| compound | space group | system | functional | result |
|---|---|---|---|---|
| Sr2GeO4 | Pna21 | interstitial Fe | r2SCAN, against HSE06's band edges | defect's donor level, below the conduction-band bottom 1.32 eV; defect's acceptor level, above the valence-band top 4.15 eV; defect's deepest level, from the nearer band edge 2.20 eV |
| SiSeS | P21/c | P on Si's site | r2SCAN+rVV10, against HSE06's band edges | defect's donor level, below the conduction-band bottom 1.80 eV; defect's acceptor level, above the valence-band top 2.06 eV; defect's deepest level, from the nearer band edge 1.80 eV |
| pseudobrookite-type Al₂TiO₅ | - | Mn atom occupying an Al lattice site | r2SCAN, against HSE06's band edges | defect's donor level, below the conduction-band bottom 2.01 eV; defect's acceptor level, above the valence-band top 3.80 eV; defect's deepest level, from the nearer band edge 2.01 eV |
| MgZnSe2 | Pmn21 | C on Se's site | r2SCAN+rVV10, against HSE06's band edges | defect's donor level, below the conduction-band bottom 2.62 eV; defect's deepest level, from the nearer band edge 0.89 eV |